HSE06 on r2SCAN+rVV10 geometries run on slab model of the tetragonal ZrO2 (001) surface (P42/nmc, free-standing, 8 cation layers), Miller indices referred to a 3.6 × 3.6 × 5.2 Å cell, 2 H2O adsorbed per 26 Å² surface cell on each side (remark: this method missed its lab check; it may have no barrier to the lower form; sensitive to the arrangement of H; only metastable; the k-mesh can miss a band edge) finished: bulk-referenced ionization potential (average of the two surfaces) = 7.57 eV
r2SCAN+rVV10 run on a free-standing (111) film of 5 cation layers cut from polar orthorhombic (Pca21) HfO2, polar axis c, in-plane lattice relaxed, with areas as cut, bare (remark: the same calculation in HSE06 missed its lab check; the k-mesh can miss a band edge) finished: bulk-referenced ionization potential of the positively polarized surface = 6.18 eV, ionisation potential from the bulk valence band maximum at the negatively polarised face = 8.57 eV
one-shot HSE06 on r2SCAN+rVV10 orbitals and geometries run on unsupported (110) nanosheet comprising 8 cationic layers of orthorhombic Pca21-Hf0.5Zr0.5O2, clean 2×1 slab, polar axis along c, alternating Hf/Zr layers (remark: this method missed its lab check; the k-mesh can miss a band edge) finished: bulk-referenced ionization potential (average of the two surfaces) = 6.91 eV